Compound & Space group & System & Theory & Remark & Formation energy [eV] \\
\hline
Ba4In2Te2S5 & P4/mbm, #127 & neutral Ba vacancy (VBa), site 4g at 0.16 0.66 0, Ba-rich & r2SCAN+rVV10 & - & 6.85 \\
monoclinic tungstia & P21/c, #14 & neutral W vacancy (VW), site 4e at 0.47 0.53 0.72, W-rich & r²SCAN & - & 13.67 \\
delafossite AgRhO2 & R-3m, #166 & neutral Rh vacancy (VRh), Rh-rich & r²SCAN & - & 2.40 \\
BaW2TeO9 & P21, #4 & neutral O vacancy (VO), site 2a at 0.04 0.48 0.83, O-rich & r²SCAN & - & 3.19 \\
B1 tantalum(IV) carbide & - & neutral C vacancy (VC), C-rich & r²SCAN & - & 0.65 \\
N-diniobium pentoxide & C2/m, #12 & neutral O vacancy (VO), site 4i at 0.05 0 0.65, O-rich & r²SCAN & - & 3.15 \\
calcium hafnium oxide & R-3, #148 & neutral O vacancy (VO), O-rich & r²SCAN & - & 7.06 \\
half-Heusler LiInSn & - & neutral Li vacancy (VLi), Li-rich & r²SCAN & - & 0.45 \\
V5W3O20 & P1 & neutral W vacancy, site 1a at 0.99 0.5 0.5, W-rich & r2SCAN+U & - & 8.58 \\
Mn6Ni16P7 & Fm-3m, #225 & neutral P vacancy (VP), site 24d at 0 0.25 0.25, P-rich & r²SCAN & - & 3.30 \\
farringtonite-type cobaltous phosphate & - & neutral Co vacancy (VCo), site 4e at 0.02 0.14 0.61, Co-rich & r2SCAN+U & - & 4.40 \\
TiB & Pnma & neutral Ti vacancy, Ti-rich & r²SCAN & - & 5.08 \\
Ti3Ru4Ge & Pmmm, #47 & neutral Ge vacancy (VGe), Ge-rich & r²SCAN & - & 3.03 \\
Sc2VO4(AsO4) & I-4m2 & neutral O vacancy, site 8i at 0.31 0 0.07, O-rich & r²SCAN & - & 2.67 \\
Fe2O2(TeO3) & P21/c & neutral Te vacancy, Te-rich & r2SCAN+U & - & 6.11 \\
Ba2Pd2Al3 & C2/m, #12 & neutral Al vacancy (VAl), site 4i at 0.16 0 0.43, Al-rich & r²SCAN & - & 1.70 \\
Ba2ZrSnO6 & Fm-3m, #225 & neutral Sn vacancy (VSn), Sn-rich & r²SCAN & - & 10.86 \\
LaAgAl & Pnma, #62 & neutral La vacancy (VLa), La-rich & r²SCAN & - & 2.68 \\
Cu2GaAlO4 & P-3m1 & neutral Cu vacancy, Cu-rich & r²SCAN & - & 1.07 \\
1H-CaAlSi & P-6m2, #187 & neutral Ca vacancy (VCa), Ca-rich & r²SCAN & - & 2.09 \\
TaPt9In2 & P4/mmm & neutral Ta vacancy, Ta-rich & r²SCAN & - & 3.88 \\
YCuIn & P-62m, #189 & neutral In vacancy (VIn), In-rich & r²SCAN & ends as Cu on In's site beside a vacancy of Cu & 1.86 \\
SrMnSbF & P4/nmm, #129 & neutral Mn vacancy (VMn), Mn-rich & r²SCAN & - & 1.96 \\
Sr3Ga3Ge2SbO14 & P321, #150 & neutral Ga vacancy (VGa), Ga-rich & r²SCAN & - & 9.79 \\